Simulation summary

compound; space group; case; functional; result
RuSn4; P3121, #152; -; HSE06 hybrid DFT; D(E) averaged from about 0.4 eV below to about 0.4 eV above EF 0.368 states/eV per atom
Mo6Ru7; R-3m, #166; at the lattice parameters of Mo6Co7; r2SCAN+rVV10; D(E) averaged from about 0.4 eV below to about 0.4 eV above EF 0.867 states/eV per atom
Co2Sc3Zn; P4/mmm, #123; NSP calculation; r2SCAN meta-GGA; "D(E) averaged from about 0.4 eV below to about 0.4 eV above EF 0.563 states/eV per atom; E − E(FM start) 198.2 meV per Co atom"
Pt3SnTe8; P-3m1, #164; +2% (0001) biaxial strain, out-of-plane dimension fixed; DFT-LDA; D(E) averaged from about 0.4 eV below to about 0.4 eV above EF 0.416 states/eV per atom
Cr4HfTi; Pmma, #51; -; DFT (PBEsol); D(E) averaged from about 0.4 eV below to about 0.4 eV above EF 0.699 states/eV per atom
In2AsP; Imm2; -; vdW-DF3-opt2; D(E) averaged from about 0.4 eV below to about 0.4 eV above EF 0.471 states/eV per atom
Pt3ZrTeSe7; P3m1; at 1 GPa; mBEEF; D(E) averaged from about 0.4 eV below to about 0.4 eV above EF 0.245 states/eV per atom
Co6Ge4Pt; P3m1, #156; -; DFT-LDA; "D(E) averaged from about 0.4 eV below to about 0.4 eV above EF 1.151 states/eV per atom; spin polarization around the Fermi energy -28.83 %; largest local magnetic moment (spin contribution) 1.148 Bohr magnetons"
Au6BaCa3Cu2; R3m, #160; -; HSE06 hybrid DFT; D(E) averaged from about 0.4 eV below to about 0.4 eV above EF 0.426 states/eV per atom
C3N4Zr7; R-3m, #166; -1% [11-20] uniaxial strain; r2SCAN meta-GGA; "D(E) averaged from about 0.4 eV below to about 0.4 eV above EF 0.257 states/eV per atom; E_strain 1.768 meV per atom; uniaxial tensile stress (negative in compression) -4.346 GPa"
Al3Ga3N5Sb; Pmm2, #25; -; DFT (PBEsol); D(E) averaged from about 0.4 eV below to about 0.4 eV above EF 0.129 states/eV per atom
InAl2B5N8; P3m1; -; r2SCAN+D3(BJ); D(E) averaged from about 0.4 eV below to about 0.4 eV above EF 0.187 states/eV per atom
Al4CuNiRu6; P3m1, #156; -; HISS; D(E) averaged from about 0.4 eV below to about 0.4 eV above EF 0.485 states/eV per atom
Ga6C3N2; R-3m; -; DFT (PBEsol); "D(E) averaged from about 0.4 eV below to about 0.4 eV above EF 0.068 states/eV per atom; GH 92.83 GPa; Young's modulus E in the Hill approximation 232.0 GPa; elastic stiffness coefficient c11 300.8 GPa; elastic stiffness coefficient c12 117.1 GPa; elastic stiffness coefficient c13 64.89 GPa"
CdNZnZr4; P-1, #2; at the lattice parameters of Zr4ZnCdO; DFT (PBEsol); D(E) averaged from about 0.4 eV below to about 0.4 eV above EF 0.776 states/eV per atom
CoFeSi; Pnma, #62; -; DFT-LDA; "D(E) averaged from about 0.4 eV below to about 0.4 eV above EF 1.258 states/eV per atom; spin polarization around the Fermi energy -16.24 %; largest local magnetic moment (spin contribution) 0.612 Bohr magnetons"